{"compound": "amorphous InGaZnO4", "system": "O atom (bonded to 3 In and 1 Zn; 3.56 Å from the defect) at interstitial H (charge -1; as a hydroxyl; nearest metals Ga at 2.6 Å, Zn at 2.6 Å, Zn at 2.7 Å, In at 3.0 Å and Ga at 3.2 Å)", "method": "r²SCAN", "remark": "such values missed their lab check; a learned potential made the glass; it may ionize in a larger cell; metals trap two of the electrons, and in HSE06 such forms are almost never as stable as charge +1; includes a lasting rearrangement of the glass", "quadrupole coupling C_Q of ¹⁷O [MHz]": -2.05, "field-gradient asymmetry η": 0.76}
{"compound": "amorphous multicomponent oxide with In, Ga and Zn cations in a mole ratio of 3:1:1", "system": "O atom (bonded to 4 In at 2.06 to 2.20 Å), undefected host, quenched structure no. 4", "method": "r2SCAN with semicore states", "remark": "such values missed their lab check; a learned potential made the glass", "quadrupole coupling C_Q of ¹⁷O [MHz]": 1.28}